NbS2, sheet / AM05 / workfunction: 6.08 eV
C, sheet, +1% uniaxial strain in its plane, at right angles to a shortest lattice vector / HSE03 (remark: doubtful) / workfunction: 4.31 eV
GaAgSSe, two-dimensional structure / DFT (LDA) (remark: doubtful) / workfunction: 5.91 eV
SnHfSe2Te2, two-dimensional structure / DFT (LDA) (remark: doubtful) / workfunction: 5.70 eV
VSe2, sheet, -1% uniaxial strain along a shortest lattice vector / DFT-PBE (remark: not the ground state) / workfunction: 5.00 eV
V3SSe2Te3, sheet, on the lattice of Pt3SSe2Te3 / rev-vdW-DF2 (remark: doubtful) / workfunction: 5.41 eV
ZrSnSe4, sheet, +1.6% biaxial strain in its plane / DFT (LDA) / workfunction: 6.11 eV
GeSc2SeTe3, two-dimensional structure / AM05 (remark: doubtful) / workfunction: 4.80 eV
HfZrBi2Br2, sheet, +1% biaxial strain in its plane / DFT (LDA) / workfunction: 4.48 eV
SnHfSSe3, two-dimensional structure, -1.5% biaxial strain in its plane / DFT-HSE06 (remark: doubtful: the run may have ended in a false, metastable or unconverged electronic or spin state) / workfunction: 6.08 eV
HfTiSe4, sheet, +4% uniaxial strain along a shortest lattice vector / DFT-PBE / workfunction: 5.31 eV
NiO, two-dimensional structure / DFT-HSE06 (remark: doubtful: this k-mesh is coarse for a metal) / workfunction: 5.10 eV
HfNbSeSTe2, sheet, +4.8% uniaxial strain in its plane, at right angles to a shortest lattice vector / DFT (LDA) / workfunction: 5.01 eV
TaFeSe4, two-dimensional structure / DFT-r2SCAN / workfunction: 5.02 eV
ScTaSe2Te2, sheet / DFT-PBEsol / workfunction: 5.09 eV
VPBr, two-dimensional structure, +1% biaxial strain in its plane / DFT-r2SCAN (remark: doubtful) / workfunction: 4.17 eV